Simulation summary

* O-covered Mo(110) (0.50 ML, threefold sites, 2×1), surface Mo atom (bonded to 2 O and 10 Mo, and to O of the adsorbate; 1.1 Å below the adsorbate-free surface's top heavy atom) beside intact adsorbed MeOH, at a coverage of 0.89/nm²: PBEsol ΔSCF on r2SCAN+rVV10 geometries core-level Mo 3d5/2 binding energy (from the Fermi level, calibrated to one measured line) 228.32 eV, core-level Mo 3d5/2 binding-energy shift (relative to the substrate's own line) 0.42 eV